Simulation summary

Crystal & Case & Theory & Remark & Barrier to hop into a neighbouring Nb vacancy [eV] \\
\hline
substitutional Pt on the Nb site in amorphous NbN & mean over sites & r2SCAN & not checked against measurements; a learned potential made the glass; some hops don't start from their lowest state; some hops end in hardly any well; sites were chosen for an easy hop of the host's atom & 0.83 \\